Calculated properties

Calculations on sodium interstitial at the 90-degree C-core basal-plane Shockley partial in carborundum (SiC) in #186 (4H polytype, Burgers vector 1/3⟨1-100⟩, line along ⟨11-20⟩, glide plane (0001), core structure: glide set, with the double-period reconstruction, one defect per 12.3 Å of line) with r2SCAN (remark: not checked against measurements) yield a (+1/0) transition level above the bulk valence band maximum for the defect at the dislocation core of 1.29 eV and a (0/-1) transition level above the bulk valence band maximum for the defect at the dislocation core of 1.46 eV.

Calculations on F_i at the interstitial-type Frank partial in elemental silicon (Si) in #227 (Burgers vector 1/3⟨111⟩, line along ⟨110⟩, fault plane (111), core structure: 5/7 ring, with every atom fourfold, one defect per 15.4 Å of line) with r2SCAN (remark: not checked against measurements) yield a (+1/-1) transition level above the bulk valence band maximum for the defect in bulk material of 0.56 eV.